DFT results

Compound & Space group & System & Functional & Remark & Result \\
\hline
beta-Si$_{3}$N$_{4}$ & - & substitutional Hf on the Si site, net spin 1 μB at charge -1 and 0 μB at charge -2 & DD-r²SCAN & such values missed their lab check & vertical electron photoionization energy of the defect in charge state -2 2.90 eV; vertical emission energy for radiative hole capture at charge state -2 4.06 eV \\
beta-Ga$_{2}$O$_{3}$ & C2/m & interstitial C, net spin 1 μB at charge +3 and 0 μB at charge +2, in a metastable form at charge +2 & HSE06 & one charge is never the lowest (negative U); a lower electronic state was found; such energies were too low in their lab check & vertical electron photoionization energy of the defect in charge state +2 4.10 eV \\
monoclinic HfO$_{2}$ & P2$_{1}$/c & substitutional Re on the Hf site, net spin 3 μB at charge 0 and 2 μB at charge -1 & r2SCAN & such energies were too low in their lab check & vertical electron photoionization energy of the defect in charge state -1 1.43 eV \\
InGaZnO$_{4}$ & P2/m & substitutional N on the O site adjacent to an O vacancy defect, with its cations ordered, on the O site with 2 Ga + 2 Zn neighbours at a mean 1.99 Å and the O site with 2 Ga + 2 Zn neighbours at a mean 2.03 Å, net spin 1 μB at charge 0 and 0 μB at charge -1 & r2SCAN & one charge is never the lowest (negative U); one charge would lose its carrier to a band; such energies were too low in their lab check & vertical electron photoionization energy of the defect in charge state -1 0.87 eV; vertical emission energy for radiative hole capture at charge state -1 0.92 eV \\
alpha-quartz SiO2 & P3221 & As on Si's site next to interstitial H, net spin 0 μB at charge 0 and 1 μB at charge -1 & HSE06 & it has rearranged away from the named sites; one charge is never the lowest (negative U); such energies were too low in their lab check & vertical electron photoionization energy of the defect in charge state -1 3.47 eV; vertical emission energy for radiative hole capture at charge state -1 4.35 eV \\
monoclinic ZrO2 & P21/c & Al on Zr's site, net spin 2 μB at charge +1 and 1 μB at charge 0 & HSE06 & the same atoms are lower as another defect; the host also self-traps holes; such energies were too low in their lab check & vertical hole photoionization energy of the defect in charge state +1 1.75 eV \\
bixbyite In$_{2}$O$_{3}$ & Ia$\bar{3}$ & substitutional Cu on the In site, on the In site with 6 O neighbours at a mean 2.18 Å, net spin 3 μB at charge +1 and 2 μB at charge 0 & DD-r²SCAN & the spin is unsure; the host also self-traps holes; such values missed their lab check & vertical hole photoionization energy of the defect in charge state +1 2.02 eV \\
HfZrO4 & Pc & Pt on Hf's site, net spin 0 μB at charge -2 and 1 μB at charge -3, in a metastable form at charge -2 & HSE06 & it has rearranged away from the named sites; one charge is never the lowest (negative U); such energies were too low in their lab check & vertical electron photoionization energy of the defect in charge state -3 3.26 eV \\
diamond cubic Si & - & S on a lattice site adjacent to interstitial N, net spin 0 μB at charge +1 and 1 μB at charge 0 & HSE06 & depends on the cell's size; such energies were too low in their lab check & vertical electron photoionization energy of the defect in charge state 0 0.06 eV; vertical emission energy for radiative hole capture at charge state 0 1.08 eV; vertical hole photoionization energy of the defect in charge state +1 1.13 eV \\
wurtzite GaN & P63mc & Cr on Ga's site, net spin 3 μB at charge 0 and 4 μB at charge -1 & DD-r²SCAN & such values missed their lab check & vertical electron photoionization energy of the defect in charge state -1 1.19 eV; vertical emission energy for radiative hole capture at charge state -1 2.50 eV \\